amorphous InGaZnO4 of low density (5.24 g/cm³), O atom (bonded to 2 In and 2 Zn; 3.37 Å from the defect) at an O vacancy holding two H (charge +2; as one H on metal and a hydroxyl; the missing O was bonded to 1 In, 1 Ga and 1 Zn; nearest metals Ga at 1.6 Å, Zn at 2.0 Å, Zn at 3.0 Å, In at 3.0 Å and In at 3.6 Å)
functional: LAK on r2SCAN geometries
remark: such values missed their lab check; a learned potential made the glass
¹⁷O quadrupolar coupling constant C_Q: -2.82 MHz